Simulation summary

formula, space group, system, functional, local magnetic moment on Zn in the transition state [Bohr magnetons], transition-state relaxation volume [Å^3], minimum Zn-Al distance at the transition state [Å], minimum Zn-Ti distance at the transition state [Å]
Ti2AlC, "P63/mmc, No. 194", diffusion of interstitial Zn, r2SCAN, 0, 10.6, 2.27, 2.59